Simulation summary

TiN [Fm-3m], in shear on (111) along [-1-12], other stresses relaxed by r²SCAN (remark: past the first instability in r2SCAN) -> effective elastic constant of the slowest sound wave at shear strain γ = 17.5% 73.6 GPa, effective elastic constant of the slowest sound wave at shear strain γ = 21% 36.2 GPa
Rh [Fm-3m], sheared along [11-2] on the (111) plane with hydrostatic pressure held at 4 GPa, remaining stresses relaxed, stress and strain referenced to the hydrostatically compressed crystal by r²SCAN -> effective elastic constant of the slowest sound wave at shear strain γ = 12.2% 30.6 GPa